{"compound": "HfSnZrSe5Te", "space_group": "Cm", "method": "vdW-DF-cx", "DOS within ~0.4 eV of EF [states/eV per atom]": 0.268, "energy relative to the composition-weighted average of Hf2ZrSe5Te and Sn2ZrSe5Te in their Cm forms [meV atom⁻¹]": 16.51}
{"compound": "RuB (ruthenium boride)", "space_group": "P-6m2", "method": "HSE", "DOS within ~0.2 eV of EF [states/eV per atom]": 0.200, "average band velocity magnitude at EF [10⁵ m/s]": 8.818}